{"formula": "fluorinated α-Al2O3(0001), with 15.3 bridging F per nm²", "case": "etch step *AlF3 + *O + HF(g) + HF(g) → *AlF3-F + *O-H + HF(g) (HF splitting its H-F bond over AlF3 and O, with a second HF as the proton's relay), 1.37 nm² cell", "xc": "ωB97M-V//r2SCAN+rVV10", "remark": "not checked against measurements; a lower path may exist; a surface atom is also pulled from its site", "energy barrier from the adsorbed state [eV]": 3.78, "energy of the TS referenced to the separated reactants [eV]": 3.28, "reverse barrier from the adsorbed products [eV]": 3.30}
{"formula": "amorphous InGaZnO4 of low density (5.24 g/cm³)", "case": "In atom (bonded to 5 O and 1 H; to 5 O without the defect; 2.17 Å from the defect) at an O vacancy holding two H (charge 0; as two H on metals; the missing O was bonded to 2 In and 2 Zn; nearest metals Zn at 2.1 Å, In at 2.2 Å, Zn at 2.6 Å, In at 3.2 Å and Ga at 3.4 Å)", "xc": "r²SCAN", "remark": "such values missed their lab check, which had only other elements; a learned potential made the glass; includes a lasting rearrangement of the glass; the sign means little, as η is near 1", "¹¹⁵In quadrupolar coupling constant C_Q [MHz]": -205, "η_Q": 0.91}
{"formula": "clean Mo(110) surface", "case": "removal of one surface atom as Mo(g), 0.84 nm² cell", "xc": "rev-vdW-DF2//r2SCAN+rVV10", "remark": "not checked against measurements; an upper bound", "removal energy at the easiest site found, with any ligands taken from the surface [eV]": 8.24}
{"formula": "unsupported (100) nanosheet of 8 cation layers taken from cubic rock-salt MgO (Fm-3m)", "case": "2×2 cell, with 2 × (O replaced by 2 F) on each face per 35 Å² cell", "xc": "r2SCAN+rVV10", "remark": "not checked against measurements", "diagonal component of the surface stress tensor along the 5.92 Å cell edge (tension positive) [N/m]": -2.26, "surface stress ⊥ 5.92 Å cell edge (+ tensile, − compressive) [N/m]": 0.14, "magnitude of the shear component of the surface stress along the 5.92 Å axis [N/m]": 0.00}
{"formula": "HCl adsorbed on bare GaN(10-10)", "case": "coverage 1.01 per nm², reacted: split into Cl (on Ga) and H (on N), 1 Cl-H bond opened", "xc": "r2SCAN+rVV10", "change in nonlocal dispersion energy on adsorption [eV]": -0.13}
{"formula": "c-BN", "case": "vacancy on the nitrogen sublattice (V_N), charge 0, spin 1/2, about D2d symmetry, nucleus: B with 3 N at 1.53 to 1.60 Å, with the most spin, mean of 4 alike", "xc": "r2SCAN on HSE06 geometries", "spin-up minus spin-down electron count in the atom's Voronoi cell [electrons]": 0.193}
{"formula": "α-cristobalite SiO2(101) with 4.9 single Si-OH groups per nm²", "case": "reaction O-H* + GaEt3 → O-GaEt2* + C2H6 (first ligand exchange), 1.63 nm² cell", "xc": "r2SCAN+rVV10", "ZPE(TS) − ZPE(adsorbed state) [eV]": -0.12, "zero-point energy correction to the transition-state energy relative to the separated reactants [eV]": -0.07, "zero-point vibrational energy (ZPVE) correction to the adsorption energy of the reactant before it reacts [eV]": 0.04, "zero-point correction to ΔE_rxn, from the separated reactants to the separated products [eV]": 0.02}
{"formula": "clean (010)-oriented β-Ga2O3 slab", "case": "reaction GaCl3(PMe3)2* + 3 H* (on O) → Ga vacancy holding 3 H + GaCl3(PMe3)2(g) at a top Ga atom (originally bonded to 3 O), 1.37 nm² cell", "xc": "r2SCAN+rVV10", "remark": "not checked against measurements; a state may be metastable; the surface is metastable, as it has a lower form", "energy required for desorption of the etch product [eV]": 3.12}
{"formula": "orthorhombic Ta5B6", "sg": "Cmmm", "case": "r2SCAN structure, axes a < c < b", "xc": "LAK", "resistivity–mean free path product for transport along a, constant-λ approximation [×10⁻¹⁶ Ω m²]": 11.9, "product of bulk resistivity and electron mean free path for current along b, with constant mean free path [×10⁻¹⁶ Ω m²]": 13.2, "(ρ₀λ)_c, constant mean free path [×10⁻¹⁶ Ω m²]": 13.8, "resistivity times electron mean free path (same λ for all states, from the directional mean of the conductivity) [×10⁻¹⁶ Ω m²]": 12.9}
{"formula": "baddeleyite-type HfO2", "case": "titanium–oxygen complex (Ti_Hf–O_i), charge -2, on the O site with 3 Hf at 2.04 to 2.14 Å, atom: Hf with 8 O at 2.05 to 2.37 Å, 1.9 Å from the defect", "xc": "HSE06 ΔSCF on r2SCAN geometries", "remark": "such values missed their lab check, which had only other elements; the frozen core may make Hf's shifts 10 to 20% too large", "Hf 4f BE shift vs. pristine crystal [eV]": -0.61}
{"formula": "the aqueous cleavage of the Hf-O bond of Hf(OH)3-OHf(OH)3 (a cluster model of HfO2) by HF2⁻", "case": "3 further explicit waters, etchant at 1 mol/L, a path on which the metal first binds the new group", "xc": "ωB97M-V/C-PCM//B3LYP-D4", "remark": "this method missed its lab check; includes the metal's uptake of water; the metal may hold too few waters; forms with a further bridge, which can be much lower, were left out", "reactant-complex free energy at 25 °C, referenced to the free reactants [kJ/mol]": -75.7, "G(TS1) − G(separated reactants) for Hf–F formation at 25 °C [kJ/mol]": -72.9, "Gibbs free energy of the first intermediate (bond intact, new non-water ligand on the metal) relative to the separated reactants at 25 °C [kJ/mol]": -158.8, "Gibbs free energy of TS2 (2 H transfers) relative to the separated reactants at 25 °C [kJ/mol]": -120.6, "Gibbs free energy change at 25 °C from the separated reactants to the second intermediate, with the bond intact and a new non-water ligand on the metal center [kJ/mol]": -150.1, "free energy of the Hf–F bond-forming transition state TS3 relative to the isolated reactants at 25 °C [kJ/mol]": -131.1}
{"formula": "H-covered Si(001)-(2×1) with rebonded SB step edges, apart from the reacting sites", "case": "reaction GeH2(g) → GeH2* (addition to dangling bonds; the Ge atom bridges the two sites) at two neighbouring rebonded atoms at a step's foot (bare Si and bare Si), 4.73 nm² cell", "xc": "HSE06-D3(BJ)//r2SCAN+rVV10", "remark": "not checked against measurements; its electronic state is in doubt; one of the step's bonds has already formed", "E_ads before reaction (negative = bound) [eV]": -2.24}
{"formula": "breakdown of CHNH2 already adsorbed on rhodium (111) into NH2* and CH*", "xc": "harmonic transition-state theory on r2SCAN+rVV10//rev-vdW-DF2", "remark": "the same calculation in rev-vdW-DF2 missed its lab check on barriers; the slab's lower magnetic state isn't used", "log10 k_fwd (s⁻¹) at 200 °C": 3.1, "log10 k_fwd (s⁻¹) at 300 °C": 4.9, "log10 k_fwd (s⁻¹) at 400 °C": 6.3, "log10 k_b (s⁻¹ per site, unit coverages) at 300 °C": -0.5}
{"formula": "interstitial H in the Cu(111) subsurface", "case": "2.0 H atoms/nm², most stable site 2.15 to 4.3 Å deep", "xc": "r2SCAN+rVV10 on rescaled rev-vdW-DF2 geometries", "remark": "the same calculation in rev-vdW-DF2 missed its lab check on pure metals", "E_abs(H) vs. ½ H2(g) (exothermic if < 0) [eV]": 0.45, "energy relative to adsorbed H [eV]": 0.80}
{"formula": "gas-phase reaction HN(CH3)2 → CH3NCH2 + H2", "xc": "PBE0-D3(BJ)", "remark": "the same calculation in ωB97M-V missed its lab check on main-group barriers", "single-step activation enthalpy at 298 K [kJ/mol]": 411.4, "transition-state entropy relative to reactants at 298 K and 1 bar, one step [J/(mol K)]": 4}
{"formula": "gaseous CBr⁻", "case": "triplet, anion of: bromomethylidyne radical", "xc": "B2GP-PLYP-D3(BJ)//ωB97X-D3(BJ)", "remark": "the singlet is spin-contaminated, so the true gap is probably about twice this", "singlet–triplet electronic energy gap (E_S − E_T) [eV]": 0.41}